{"compound": "Nb2Sn", "space_group": "I4/mmm", "system": "neutral Sn vacancy, 27-atom cell, Nb-rich", "method": "OFR2", "remark": "doubtful: it includes the strain energy of another functional's geometry", "formation energy [eV]": 3.04}
{"compound": "tetragonal VCoPt14", "space_group": "P4/mmm, no. 123", "system": "neutral cobalt-on-platinum antisite (Co_{Pt}) (site 3 of 5), pure-element reservoirs, 32-atom supercell", "method": "PBEsol", "formation energy [eV]": 0.25}
{"compound": "trigonal La7YCo3", "space_group": "P3, no. 143", "system": "neutral lanthanum vacancy (V_{La}) (site 2 of 3), pure-element reservoirs, 33-atom supercell", "method": "r2SCAN", "remark": "doubtful: this method may have relaxed the cell to another structure than the given one", "formation energy [eV]": 1.41}
{"compound": "monoclinic In2Ga4As5Sb", "space_group": "Pm, no. 6", "system": "neutral arsenic-on-gallium antisite (As_{Ga}) (site 2 of 4), pure-element reservoirs, 24-atom supercell", "method": "vdW-DF-cx", "remark": "doubtful: it includes the strain energy of another functional's geometry", "formation energy [eV]": 1.89}
{"compound": "tetragonal Ta5Sb4", "space_group": "I4/m, no. 87", "system": "neutral tantalum vacancy (V_{Ta}) (13-fold site), antimony-rich, 27 atoms/cell", "method": "r2SCAN-L", "remark": "doubtful: it includes the strain energy of another functional's geometry", "formation energy [eV]": 1.25}
{"compound": "orthorhombic Nb5Ge", "space_group": "Cmmm, no. 65", "system": "neutral niobium vacancy (V_{Nb}) (site 1 of 3), germanium-rich, 24 atoms/cell", "method": "SevenNet-0 (machine-learned potential)", "remark": "doubtful: it relaxed to a cell whose proportions differ from the given one's by over 8%", "formation energy [eV]": 1.55}
{"compound": "MgZn3S3Te", "space_group": "Pm", "system": "neutral Zn vacancy (site 2 of 3), 32-atom cell, from the pure elements", "method": "PET-OMat-S (machine-learned potential)", "formation energy [eV]": 2.76}
{"compound": "tetragonal SrRhSn", "space_group": "P4/nmm, no. 129", "system": "neutral interstitial boron (B_{i}), pure-element reservoirs, 24-atom supercell", "method": "MACE-MPA-0 (machine-learned potential)", "formation energy [eV]": 0.47}
{"compound": "triclinic ordered Mg0.125Zn0.875S0.5Se0.5", "space_group": "P1, no. 1", "system": "neutral selenium interstitial (Se_{i}), pure-element reservoirs, 32-atom supercell", "method": "r2SCAN+D3(BJ)", "remark": "doubtful: it includes the strain energy of another functional's geometry", "formation energy [eV]": 1.90}
{"compound": "K2HfPoO6", "space_group": "Fm-3m", "system": "neutral Hf-on-K antisite, 30-atom cell, from the pure elements", "method": "PET-MAD-S 1.6 (machine-learned potential)", "formation energy [eV]": -1.70}
{"compound": "tetragonal AgIn3As2S2", "space_group": "P-4m2, no. 115", "system": "neutral sulfur vacancy (V_{S}), pure-element reservoirs, 32-atom supercell", "method": "PET-OMat-S (machine-learned potential)", "formation energy [eV]": 2.08}
{"compound": "monoclinic Ti3CuGa3", "space_group": "C2/m, no. 12", "system": "neutral titanium-on-gallium antisite (Ti_{Ga}) (next to 1 Cu, 3 Ga and 7 Ti), pure-element reservoirs, 42-atom supercell", "method": "MACE-MPA-0 (machine-learned potential)", "formation energy [eV]": 1.20}
{"compound": "BiSF", "space_group": "Pnma", "system": "neutral H interstitial, 24-atom cell, from the pure elements", "method": "LDA", "remark": "doubtful: it includes the strain energy of another functional's geometry", "formation energy [eV]": 0.97}
{"compound": "tetragonal CaPt2GeSi", "space_group": "P4/nmm, no. 129", "system": "neutral platinum interstitial (Pt_{i}), pure-element reservoirs, 30-atom supercell", "method": "r2SCAN", "formation energy [eV]": 0.95}
{"compound": "trigonal Ba3Sc2NbO9", "space_group": "P-3m1, no. 164", "system": "neutral barium vacancy (V_{Ba}) (site 2 of 2), pure-element reservoirs, 30-atom supercell", "method": "BEEF-vdW", "remark": "doubtful: it includes the strain energy of another functional's geometry", "formation energy [eV]": 8.92}
{"compound": "trigonal ordered HfS1.25Se0.75", "space_group": "P3m1, no. 156", "system": "neutral selenium vacancy (V_{Se}) (site 1 of 3), pure-element reservoirs, 36-atom supercell", "method": "PET-OMat-S+D3(BJ) (machine-learned potential)", "formation energy [eV]": 3.13}